Calculated properties

DFT-PBEsol run on Na₃VO₄ (sodium orthovanadate) in I4̄2m finished: lattice constant a = 4.993 Å, lattice constant c = 9.496 Å
DFT (LDA) run on SnBiSbTe₄ in R3̄m (remark: doubtful: it includes the strain energy of another functional's geometry) finished: E_form = -0.20 eV/atom
MACE-MPA-0 (machine-learned potential) run on B3 aluminum antimonide, neutral antisite antimony on the aluminum sublattice (Sb_Al), Sb-rich environment, 32 atoms per supercell finished: E_f = 0.86 eV
DFT-PBE run on Sn₃S₂Se₃Te, ultrathin sheet finished: ionization energy = 5.37 eV
r²SCAN+rVV10 run on hexagonal gadolinium oxide(0001) in P3̄m1, 5.8 Å thick (remark: doubtful: it includes the strain energy of another functional's geometry) finished: surface energy = 1.08 J/m²
PET-MAD-S 1.6 (machine-learned potential) run on Al₄N₃P in P3m1 finished: polycrystalline shear modulus in the Voigt-Reuss-Hill approximation = 79.54 GPa, isotropic Young's modulus in the Voigt–Reuss–Hill (VRH) scheme = 203.4 GPa, elastic stiffness coefficient c11 = 243.8 GPa, elastic stiffness coefficient c12 = 94.15 GPa, elastic stiffness coefficient c13 = 99.68 GPa, elastic stiffness coefficient c33 = 313.1 GPa
DFT-PBE run on rock-salt scandium nitride(001) in Fm3̄m, 11.3 Å thick finished: average nearest-neighbor distance ⟨dNN⟩ = 2.205 Å, film thickness t from the outermost nuclear positions = 8.921 Å, minimum nearest-neighbour distance = 2.182 Å
rev-vdW-DF2 run on MoWSe4 in P-6m2, neutral W-on-Mo antisite, 24-atom cell finished: avg. 1NN radial relaxation around the defect (+ outward, − inward) = 0.002 Å, maximum host-atom displacement Δr_max = 0.005 Å